bare bixbyite Y2O3(111), reaction Y* + 3 HCl(g) + THF(g) → Y vacancy holding 3 H + YCl3(THF)(g) at a top Y atom (originally bonded to 5 O), 1.94 nm² cell
functional: HSE06-D3(BJ)//r2SCAN+rVV10
remark: not checked against measurements
overall reaction energy, normalised to the number of atoms removed: -1.73 eV

SiH(NMe2)3 adsorbed on bare GaAs(110), adsorbed as the whole molecule, 0.74 per square nanometre
functional: r2SCAN+rVV10
shortest N_ads–Ga_surf bond distance: 2.14 Å
largest change in d(Si–N) from the free to the adsorbed molecule: 0.129 Å
largest change in d(C–N) from the free to the adsorbed molecule: 0.041 Å

near-interface N–H complex (N on the Si site) in HfO₂/Si(001), interface 2 (lower Si(001) face in contact with HfO₂), 8.2 Å into the Si
functional: r²SCAN
remark: one site in one model; one charge is only metastable; the passivant doesn't stay bonded at the defect; the same calculation in HSE06 missed its lab check
thermodynamic charge-state transition energy (+1/0) from the top of the silicon valence band: -0.53 eV

bare Pd(111), ordered monolayer of the thiol C6H6S (R-SH → RS* + ½ H2, R = phenyl)
functional: rev-vdW-DF2
remark: not checked against measurements; r2SCAN+rVV10's magnetism here may be an artefact; a small difference, which magnifies errors
grafting energy per additional molecule between grafting densities of 3.81 and 4.36 nm⁻² (negative = favourable): -0.9 eV
grafting energy per additional molecule between grafting densities of 4.36 and 5.09 nm⁻² (negative = favourable): -0.9 eV

clean Ru(0001), ordered monolayer of the phosphonic acid C12H27O3P (R-PO(OH)2 → RPO3H* + ½ H2, R = dodecyl), 3.17 molecules/nm², 1 per cell
functional: optB88-vdW on rev-vdW-DF2 geometries
remark: this kind of calculation missed its lab check; such changes were mostly too negative; noisy by about 0.05 eV
work function change upon coating: -2.04 eV

an intermediate of the gas-phase ligand exchange Ru(acac)2(CO)2 + AlCl3 → Ru(acac)Cl(CO)2 + Al(acac)Cl2, singlet, with both the old and the new bonds; acac: acetylacetonate
functional: ωB97X-D3(BJ)
S − ΣS(free reactants) at 298 K, 1 bar: -192.0 J/(mol K)
Hirshfeld group charge Q of the atoms originating from the first reactant: 0.38 e

transition state for the gas-phase protolysis reaction WBr₅ + CH₃CH₂OH → W(CH₃CH₂O)Br₄ + HBr, reaction path with spin multiplicity 2
functional: ωB97X-D3(BJ)
modulus of the imaginary frequency ω‡: 876 1/cm
Hirshfeld group charge Q of the atoms originating from the first reactant: -0.11 e
N_α − N_β on the first reactant fragment: 1.00

reaction SiI₃N(C(CH₃)(NCH(CH₃)₂))(CH(CH₃)₂)* → SiI₂N(C(CH₃)(NCH(CH₃)₂))(CH(CH₃)₂)* + I* at the Ni/Si-terminated NiSi(010) surface, with lattice constants b < a < c
functional: r2SCAN+rVV10//rev-vdW-DF2
remark: not checked against measurements; the surface itself rearranges; a lower, chelated state may have been missed
reaction energy with each species adsorbed separately: -2.67 eV

O₃ on EtCp-precovered Ir(111) (1.2 EtCp/nm²), 1.61 nm² of surface per periodic cell
functional: rev-vdW-DF2
remark: this method missed its lab check on clean surfaces; an adsorbed state may be short-lived; it may split as it lands
binding energy to the surface (negative if bound): -2.96 eV

formation of 2 H* from surface-bound H₂ on the (211) facet of Rh with 2.2 Cp rings per nm² already adsorbed, 1.78 nm² of surface per periodic cell
functional: r2SCAN+rVV10//rev-vdW-DF2
remark: the same calculation in rev-vdW-DF2 missed its lab check on clean surfaces' barriers; the layer rearranges into a higher form than its reference, and a lower one may exist; the slab's lower magnetic state isn't used; the clean surface's cell may differ in width
ΔΔE_TS (covered − clean, each vs. gas phase): 0.46 eV

hafnon (hafnium(IV) silicate), N_O, total spin moment of 2 μB in the +3 charge state and 1 μB in the +2 charge state, with a metastable structure in the +2 charge state
functional: DD-r2SCAN
remark: one charge is never the lowest (negative U); the same atoms are lower as another defect; the spin is unsure
total mass-weighted distortion ΔQ (+3/+2): 4.02 amu^½ Å
max. atomic displacement, +3/+2: 0.60 Å

hafnium metal in P6₃/mmc, #194, Ge diffusion via vacancies, replacing hafnium, with a hafnium-site vacancy as its partner
functional: PBEsol on r2SCAN geometries
remark: the same calculation in r2SCAN missed its lab check on differences between solutes
E_a for diffusion, equilibrium c_v: 3.11 eV
Q at fixed vacancy concentration: 0.76 eV

hydroxylated m-HfO₂(1̄11) (2.3 terminal OH nm⁻², 2.3 bridging OH nm⁻²), reaction O-H* + Cu(dmap)2 → O-Cu(dmap)* + Hdmap (first ligand exchange; dmap = 1-dimethylamino-2-propoxo), cell cross-section 1.31 nm² parallel to the surface
functional: r2SCAN+rVV10
remark: not checked against measurements
adsorption energy before reaction, E(adsorbed) − E(separated): -2.20 eV
energy of the separated products relative to the separated reactants: -0.43 eV
overall reaction energy at the best site found, separated reactants to separated products: -1.39 eV
ΔE_rxn from the separated reactants to the adsorbed products, prior to desorption: -2.58 eV
desorption energy of the gas-phase product: 2.15 eV

amorphous InGaO_x (In/Ga = 1/1), O atom (bonded to 2 In and 1 Ga at 1.86 to 2.11 Å), undefected host, quenched structure no. 8
functional: r²SCAN
remark: such values missed their lab check; a learned potential made the glass
C_Q (e²qQ/h) of ¹⁷O: 4.81 MHz
quadrupole asymmetry parameter η: 0.19

V_O+H complex in a-InNbO with In:Nb = 5:1, E_F at the CBM, chemical potentials referenced to ½O₂ and ½H₂
functional: HSE06
remark: a learned potential made the glass; not checked against measurements; single trapped electrons weren't searched, and may be lower in hybrids; some of its traps are shallow in r2SCAN, and may ionise in a larger cell
σ of the defect formation energy E^f over all sampled sites for q = -1: 0.40 eV

carborundum in F4̄3m, #216, interstitial fluorine at the 30° Shockley partial with an carbon core, Burgers vector 1/6⟨112⟩, line along ⟨110⟩, glide plane (111), core structure: glide set, with its core atoms paired along the line, one defect per 12.3 Å of line
functional: HSE06 on r2SCAN geometries
remark: the same calculation in r2SCAN missed its lab check in Si
E_b to the dislocation (E_b > 0 attractive), E_F − E_VBM = 0.53 eV: 3.45 eV
E_b to the dislocation (E_b > 0 attractive), E_F − E_VBM = 2.23 eV: 4.00 eV